| formula | system | functional | remark | result |
|---|---|---|---|---|
| pristine (111) facet of Cu | ordered monolayer of the alcohol C8H18O (R-OH → RO* + ½ H2, R = octyl), packing density 3.64 molecules/nm², 1 per supercell | optB88-vdW on rev-vdW-DF2 geometries | not checked against measurements | reaction energy per molecule relative to the uncoated surface and gas-phase molecules (negative = favorable) -1.14 eV |
| pristine (110) facet of Mo | ordered monolayer of the sulfonic acid C18H38O3S (R-SO3H → RSO3* + ½ H2, R = octadecyl), packing density 3.58 molecules/nm², 1 per supercell | BEEF-vdW on rev-vdW-DF2 geometries | not checked against measurements | reaction energy per molecule relative to the uncoated surface and gas-phase molecules (negative = favorable) -3.31 eV; bare-surface work function Φ_0 4.79 eV |
| (2×1)-reconstructed Ge(100) surface with each dimer atom capped by a single H | ordered monolayer of the alkyne C14H26 (Ge-H* + R-C≡CH → Ge-CH=CHR*, R = dodecyl), packing density 3.13 molecules/nm², 1 per supercell | optB88-vdW on rev-vdW-DF2 geometries | not checked against measurements | reaction energy per molecule relative to the uncoated surface and gas-phase molecules (negative = favorable) -3.26 eV |
| bare Ru(0001) | ordered monolayer of the phosphonic acid C4H11O3P (R-PO(OH)2 → RPO3* + H2, R = butyl), 3.17 molecules per nm², 1 per cell | r2SCAN+rVV10 on rev-vdW-DF2 geometries | not checked against measurements | reaction energy per molecule relative to the uncoated surface and gas-phase molecules (negative = favorable) -2.42 eV; bare-surface work function Φ_0 5.17 eV |
| adsorbate-free anatase TiO₂(101) | ordered monolayer of the carboxylic acid C5H10O2 (R-COOH → RCOO* + H*, R = butyl, H* on a surface anion), packing density 2.58 molecules/nm², 1 per supercell | BEEF-vdW on rev-vdW-DF2 geometries | not checked against measurements | reaction energy per molecule relative to the uncoated surface and gas-phase molecules (negative = favorable) -1.13 eV |
| bare W(110) | ordered monolayer of the phosphonic acid C12H24F3O3P (R-PO(OH)2 → RPO3H* + ½ H2, R = 12,12,12-trifluorododecyl), 4.04 molecules per nm², 2 per cell | r2SCAN+rVV10 on rev-vdW-DF2 geometries | not checked against measurements | reaction energy per molecule relative to the uncoated surface and gas-phase molecules (negative = favorable) -3.89 eV; bare-surface work function Φ_0 5.02 eV |
| clean Cu₂O(111) | ordered monolayer of the carboxylic acid C7H5F9O2 (R-COOH → RCOO* + H*, R = 1H,1H,2H,2H-perfluorohexyl, H* on a surface anion), packing density 2.15 molecules/nm², 2 per supercell | r2SCAN+rVV10 on rev-vdW-DF2 geometries | not checked against measurements; a non-stoichiometric surface may be more stable; protons moved, so the layer isn't quite the equation's product; includes a rearrangement of the surface | reaction energy per molecule relative to the uncoated surface and gas-phase molecules (negative = favorable) -2.13 eV |
| bare monoclinic HfO2(001) | ordered monolayer of the amine C8H19N (R-NH2 → RNH2*, R = octyl), 3.79 molecules per nm², 1 per cell | rev-vdW-DF2 | not checked against measurements | reaction energy per molecule relative to the uncoated surface and gas-phase molecules (negative = favorable) -2.15 eV; ΔE_rxn per unit area (vs uncoated surface + gas, negative if exothermic) -8.1 eV/nm² |
| clean TiN(100) | ordered monolayer of the carboxylic acid C5H10O2 (R-COOH → RCOO* + ½ H2, R = butyl), packing density 3.2 molecules/nm², 2 per supercell | r2SCAN+rVV10 on rev-vdW-DF2 geometries | not checked against measurements | reaction energy per molecule relative to the uncoated surface and gas-phase molecules (negative = favorable) -2.83 eV; bare-surface work function Φ_0 2.79 eV |
| bare monoclinic ZrO2(-111) | ordered monolayer of the phosphonic acid C12H27O3P (R-PO(OH)2 → RPO3H* + H*, R = dodecyl, H* on a surface anion), 2.25 molecules per nm², 1 per cell | BEEF-vdW on rev-vdW-DF2 geometries | not checked against measurements; protons moved, so the layer isn't quite the equation's product | reaction energy per molecule relative to the uncoated surface and gas-phase molecules (negative = favorable) -3.47 eV |
| bare (0001) surface of α-Al₂O₃ | ordered monolayer of the thiol C11H22S (R-SH → RS* + H*, R = undec-10-enyl, H* on a surface anion), packing density 5.11 molecules/nm², 1 per supercell | r2SCAN+rVV10 on rev-vdW-DF2 geometries | not checked against measurements | reaction energy per molecule relative to the uncoated surface and gas-phase molecules (negative = favorable) -2.28 eV |
| bare wurtzite ZnO(10-10) | ordered monolayer of the thiol C12H26S (R-SH → RS* + H*, R = dodecyl, H* on a surface anion), packing density 3.98 molecules/nm², 2 per supercell | rev-vdW-DF2 | not checked against measurements | reaction energy per molecule relative to the uncoated surface and gas-phase molecules (negative = favorable) -2.74 eV; ΔE_rxn per unit area (vs uncoated surface + gas, negative if exothermic) -10.9 eV/nm² |
| OH-terminated α-quartz SiO₂(0001) with 9.7 geminal OH groups per nm² | ordered monolayer of the silanetriol C11H24O3Si (O-H* + R-Si(OH)3 → O-Si(OH)2R* + H2O, R = undec-10-enyl), packing density 4.87 molecules/nm², 1 per supercell | r2SCAN+rVV10 on rev-vdW-DF2 geometries | not checked against measurements; the silanes aren't cross-linked; includes a rearrangement of the surface | reaction energy per molecule relative to the uncoated surface and gas-phase molecules (negative = favorable) -1.33 eV |
| Si(111) with a full monolayer of atomic H in atop positions | ordered monolayer of the alkene C14H12 (Si-H* + R-CH=CH2 → Si-CH2CH2R*, R = biphenyl-4-yl), packing density 3.13 molecules/nm², 2 per supercell | r2SCAN+rVV10 on rev-vdW-DF2 geometries | not checked against measurements | reaction energy per molecule relative to the uncoated surface and gas-phase molecules (negative = favorable) -1.96 eV |
| bare monoclinic WO3(001) | ordered monolayer of the thiol C10H5F17S (R-SH → RS* + H*, R = 1H,1H,2H,2H-perfluorodecyl, H* on a surface anion), 3.69 molecules per nm², 2 per cell | r2SCAN+rVV10 on rev-vdW-DF2 geometries | not checked against measurements; protons moved, so the layer isn't quite the equation's product | reaction energy per molecule relative to the uncoated surface and gas-phase molecules (negative = favorable) -1.82 eV |